Calculated properties

r2SCAN shifted to the HSE06 gap + spin-orbit coupling predicts that Sr$_3$Ca$_2$Bi$_4$ in P2$_1$/c has a computed onset above band gap of 0.14 eV, an onset of direct absorption at 10 per μm of 1.67 eV, a direct absorption at 589 nm of 28 per μm and an efficiency of an ideal solar cell 0.5 μm thick by direct absorption of 3.6 %.
r2SCAN shifted to the HSE06 gap + spin-orbit coupling gives Cs$_2$PbBr$_3$Cl in Immm a computed onset above band gap of 0.00 eV, an onset of direct absorption at 10 per μm of 3.44 eV, a direct absorption at 589 nm of 3.5 per μm and an efficiency of an ideal solar cell 0.5 μm thick by direct absorption of 21.2 %.
r2SCAN shifted to the HSE06 gap predicts that SrAuF6 in C2/m has a computed onset above band gap of 0.08 eV, an onset of direct absorption at 10 per μm of 2.48 eV, a direct absorption at 589 nm of 0.00 per μm and an efficiency of an ideal solar cell 0.5 μm thick by direct absorption of 13.7 %.
r2SCAN shifted to the HSE06 gap gives ilmenite-type CuVO$_3$ in R-3 a computed onset above band gap of 0.03 eV, an onset of direct absorption at 10 per μm of 1.62 eV, a direct absorption at 589 nm of 72 per μm and an efficiency of an ideal solar cell 0.5 μm thick by direct absorption of 31.1 %.
r2SCAN shifted to the HSE06 gap gives Ba$_2$MnN$_3$ in Cmce a computed onset above band gap of 0.23 eV, an onset of direct absorption at 10 per μm of 1.77 eV, a direct absorption at 589 nm of 13 per μm and an efficiency of an ideal solar cell 0.5 μm thick by direct absorption of 25.3 %.
r2SCAN+rVV10 shifted to the HSE06 gap gives KPbAs in P6$_3$mc a computed onset above band gap of 0.20 eV, an onset of direct absorption at 10 per μm of 1.71 eV, a direct absorption at 589 nm of 20 per μm and an efficiency of an ideal solar cell 0.5 μm thick by direct absorption of 17.8 %.
r2SCAN+rVV10 shifted to the HSE06 gap gives monoclinic Cs3Ca2USe6 in C2/m a computed onset above band gap of 0.38 eV, an onset of direct absorption at 10 per μm of 2.90 eV, a direct absorption at 589 nm of 0.00 per μm and an efficiency of an ideal solar cell 0.5 μm thick by direct absorption of 7.0 %.
r2SCAN shifted to the HSE06 gap predicts that GdDyZn$_2$As$_2$O$_2$ in P4mm (remark: 4f levels left out) has a computed onset above band gap of 0.53 eV, an onset of direct absorption at 10 per μm of 3.00 eV, a direct absorption at 589 nm of 0.28 per μm and an efficiency of an ideal solar cell 0.5 μm thick by direct absorption of 14.4 %.
r2SCAN shifted to the HSE06 gap + spin-orbit coupling gives BiPaTe$_4$ in P2/m a computed onset above band gap of 0.26 eV, an onset of direct absorption at 10 per μm of 1.73 eV, a direct absorption at 589 nm of 28 per μm and an efficiency of an ideal solar cell 0.5 μm thick by direct absorption of 25.7 %.
r2SCAN+rVV10 shifted to the HSE06 gap gives Tl4I3F in Immm a computed onset above band gap of 0.21 eV, an onset of direct absorption at 10 per μm of 3.43 eV, a direct absorption at 589 nm of 0.00 per μm and an efficiency of an ideal solar cell 0.5 μm thick by direct absorption of 13.3 %.
r2SCAN shifted to the HSE06 gap predicts that CuRhSe2 in R-3m has a computed onset above band gap of 0.90 eV, an onset of direct absorption at 10 per μm of 1.97 eV, a direct absorption at 589 nm of 17 per μm and an efficiency of an ideal solar cell 0.5 μm thick by direct absorption of 10.6 %.
r2SCAN shifted to the HSE06 gap gives NaSr$_2$AlP$_3$ in C2/m a computed onset above band gap of 1.05 eV, an onset of direct absorption at 10 per μm of 2.95 eV, a direct absorption at 589 nm of 1.4 per μm and an efficiency of an ideal solar cell 0.5 μm thick by direct absorption of 13.3 %.